Calculated properties

compound; case; method; remark; result
FE KNbO3 (tetragonal, P4mm, (001) orientation) contacted on both sides by TiN(001) electrodes shorted together; 17 cation planes thick, ending in KO, rock-salt TiN strained to fit the film, started as one domain, polarity named as it started, at the interface that the polarization points away from; r2SCAN+rVV10; "not checked against measurements; the electrode is strained by up to 6.0%; the film split into two opposed domains, so its polarization and field are only means"; "interlayer spacing between the last cation layer of the film and the first electrode layer 2.67 Å; first-layer buckling of the electrode 0.89 Å; areal charge density σ of the nearer electrode half from Bader analysis 3.03 e/nm²; mean O Bader charge (outermost O sites of the film) -1.21 e; maximum O–cation rumpling at the film's termination (positive for O outward) 0.38 Å"
amorphous Ga-Zn oxide (Ga:Zn = 1:2); "O atom (neighbours Zn at 1.86 Å (which has 3 O), Ga at 1.87 Å (4 O), Ga at 1.97 Å (4 O); 2.21 Å from the defect) at an O vacancy (charge +2; the missing O was bonded to 1 Ga and 3 Zn; nearest metals Ga at 2.1 Å, Zn at 2.2 Å, Zn at 2.4 Å, Zn at 3.1 Å and Zn at 3.1 Å), 1 eV broadening, energy scale calibrated to ZnO's measured peak"; r2SCAN with half a core hole; "such values missed their lab check; a learned potential made the glass"; "X-ray absorption onset E_onset at the O K edge (0.25 Mb criterion) 532.25 eV; normalized first moment of the O K-edge XAS spectrum over 528–548 eV 539.01 eV; location of the 1st of 2 maxima in the O K-edge absorption cross-section 535.7 eV; E_peak (O K-edge XAS, 2nd of 2 peaks) 542.9 eV"